Simulation summary

Compound; Symmetry; Case; experiment; Theory; Result
Hg6SSe2Te3; P3m1; neutral Se vacancy (site 2 of 2), 36-atom cell; -; DFT-PBEsol; theoretical gap between filled and empty levels 0.000 eV
In3Al3AsPSb4; #8; -; -; PET-OMat-S (machine-learned potential); formation energy -0.14 eV per atom
spinel FeCr2S4; Fd-3m; -; a = 9.966 Å (daubreeite, spinel type, 298 K, X-ray diffraction); DFT-PBE; lattice constant a 9.895 Å
Sb4Se3Te3; #10; atomically thin sheet, number of layers: 2; -; r2SCAN+rVV10; hole mass (harmonic mean over directions) 0.218 m_e
CrMo3FeCoB4; Pm; -; -; SevenNet-l3i5 (machine-learned potential); "shear modulus (Hill average) 111.7 GPa; Young's modulus (Hill average) 297.7 GPa; highest zone-centre vibration of the computed cell 639.5 cm⁻¹; energy of mixing from Mo4FeCoB4 and Cr4FeCoB4 in the P4/m structure 18.32 meV/atom; Poisson's ratio (Hill average) 0.332; longitudinal speed of sound in a polycrystal 7.378 km/s"
(110)-oriented tetragonal lithium metaborate surface; -; slab thickness = 4.5 Å; -; HSE06@PBE; ionization potential 7.55 eV
ZrSnSSe3; #156; Sb_Se (site 3 of 3), 16.7% Sb-doped, under +2.4% (0001) epitaxial strain; -; LDA (VWN); theoretical gap between filled and empty levels 0.000 eV
(100)-oriented TiVO4 surface; #119; slab thickness = 7.5 Å; -; DFT-PBE; "mean distance to the nearest neighbour 1.831 Å; distance between the film's outermost nuclei 6.091 Å; shortest distance between two atoms 1.737 Å"